Calculated properties

Compound, Space group, Theory, Remark, Result
InP/Zn0.875Mg0.125S0.3125Te0.6875 on InP(110), -, HSE06 + spin-orbit coupling, this method failed a lab check: barrier for electrons, electron barrier from the first layer into the second 0.579 eV
ZrSc5N4, C2/m, DFT-r2SCAN, -, shear modulus 108 GPa; Young's modulus 262 GPa
body-centered tetragonal indium(001)/tetragonal Ca2ZnN2(001) contact, -, r²SCAN+rVV10 with HSE06 band edges, this method failed a lab check: a barrier's change between two metals on one substrate, electron barrier 0.525 eV; hole barrier 1.07 eV
"ZnxCd1−xSe (x = 0.3125)/Zn0.4375Mg0.5625S0.375Se0.625 heterojunction, (001) orientation, at the in-plane lattice constant of InP", -, HSE06 + spin-orbit coupling, -, electron barrier from the first layer into the second 0.881 eV; hole barrier from the first layer into the second 0.540 eV; theoretical first layer's gap 1.56 eV; theoretical second layer's gap 2.98 eV
orthorhombic titanium monosilicide (001)/tetragonal barium molybdate (101), -, r²SCAN+rVV10, this method failed a lab check: work of separation, work of separation 0.760 J/m²
palladium(111) coating on yttrium orthoaluminate (001), -, r²SCAN+rVV10 with HSE06 band edges, -, electron barrier 4.07 eV
monolayer GeS on Au(111), -, r²SCAN+rVV10 with HSE06 band edges, "this method failed a lab check: a barrier's change between two contacts, against spectra", electron barrier 1.29 eV; hole barrier 1.11 eV
rhombohedral Ti5Al2C3(0001)/trigonal hafnium disulfide (0001), -, r²SCAN+rVV10, -, shortest distance across 2.33 Å; interface dipole -0.517 eV
hexagonal nickel antimonide (10-10)/monoclinic Sr2Ru3O10(110), -, r²SCAN+rVV10, -, work of separation 1.75 J/m²; shortest distance across 1.94 Å; contact potential -0.987 eV
yttrium oxybromide/tungsten diselenide heterobilayer, -, HSE06 with r²SCAN's spin-orbit shift, -, theoretical lower sheet's gap 1.72 eV; theoretical upper sheet's gap 5.89 eV
AlAsO4 (aluminum orthoarsenate), P6222, DFT-r2SCAN, -, strain at the best match to Si(111) that keeps its symmetry 16.6 %; smallest cell that fits Si(111) within 2% 167 Å²
fcc copper(100)/cubic lanthanum aluminate (100), -, r²SCAN+rVV10, -, shortest distance across 2.12 Å; interface dipole 1.62 eV
rock-salt magnesium oxide (100)/monoclinic Ba2ZnO3(001) junction, -, r²SCAN+rVV10 with HSE06 band edges, -, valence offset (film less substrate) -0.196 eV; conduction offset (film less substrate) 2.03 eV
orthorhombic lead zirconate (001)/orthorhombic barium titanate (010) junction, -, r²SCAN+rVV10 with HSE06 band edges, -, valence offset (film less substrate) 1.91 eV; conduction offset (film less substrate) 1.93 eV
trigonal platinum disulfide (0001)/tetragonal Cu2CdSiTe4(001) junction, -, r²SCAN+rVV10 with HSE06 band edges, -, valence offset (film less substrate) -0.701 eV; conduction offset (film less substrate) -0.641 eV
GaLa/a-HfO2, -, DFT-r2SCAN, a learned potential made the glass, work function of the parted electrode 2.62 eV; unrelaxed work of separation 2.58 J/m²
orthorhombic RuGa2(111)/trigonal silicon nitride (10-10) junction, -, r²SCAN+rVV10 with HSE06 band edges, -, valence offset (film less substrate) 2.28 eV; conduction offset (film less substrate) -3.27 eV
In5Cu2Sc4, P2/m, DFT-r2SCAN, -, volume 21 Å³/atom
tetragonal praseodymium oxychloride (001)/cubic barium stannate (100), -, r²SCAN+rVV10, -, work of separation 0.626 J/m²; shortest distance across 2.68 Å; interface dipole -0.869 eV
"B1 potassium iodide (100)/cubic silicon(110) junction, coincidence cell 2", -, r²SCAN+rVV10 with HSE06 band edges, -, valence offset (film less substrate) -1.68 eV; conduction offset (film less substrate) 1.92 eV
"F-43m TiPtGe(100) on I-42d CdSiAs2(101), fit 2", -, r²SCAN+rVV10 with HSE06 band edges, -, valence offset (film less substrate) 0.235 eV; conduction offset (film less substrate) 0.285 eV
α-Ta(110)/monoclinic zinc pyrovanadate (110), -, r²SCAN+rVV10, this method failed a lab check: work of separation, work of separation 3.48 J/m²
F-43m SiC(110) on P21/m ZrS3(001), -, r²SCAN+rVV10 with HSE06 band edges, -, valence offset (film less substrate) -0.551 eV; conduction offset (film less substrate) -0.294 eV
orthorhombic SrCaSn(001)/cubic iron disulfide (100) junction, -, r²SCAN+rVV10 with HSE06 band edges, -, valence offset (film less substrate) 1.63 eV; conduction offset (film less substrate) 0.00542 eV